DFT results

OH-terminated α-cristobalite SiO2(101), 4.9 single SiOH/nm², reaction Hf-O-H* + AlMe3 → Hf-O-AlMe2* + CH4 (next cycle's ligand exchange; following O-H* + HfCl4 → O-HfCl3* + HCl and then O-HfCl3* + H2O → O-HfCl2(OH)* + HCl and then O-HfCl2(OH)* + H2O → O-HfCl(OH)2* + HCl and then O-HfCl(OH)2* + H2O → O-Hf(OH)3* + HCl; the grafted Hf is bonded to one O and one OH of the surface), 1.63 nm² cell by r2SCAN+rVV10 → zero-point correction to the activation barrier (from the adsorbed state) -0.12 eV, zero-point correction to the transition-state energy (relative to the separated reactants) -0.02 eV, zero-point correction to the adsorption energy before reaction 0.10 eV, zero-point correction to the reaction energy (from the separated reactants to the separated products) 0.05 eV
Cl replacing Al at the coincidence interface between Al3Sc(111) and Ti(0001), one solute atom per 0.87 nm², matched at 1:4 surface cells, rotated by 0°, Ti strained by -1.6% and -1.6% by RPBE (remark: the same calculation in r2SCAN missed its lab check; an idealized interface, with no sites tried inside the Ti; the conductor would break within itself first) → Rice-Wang change in the work of separation per solute atom (negative if embrittling) (solute on the Ti fracture surface) -2.67 eV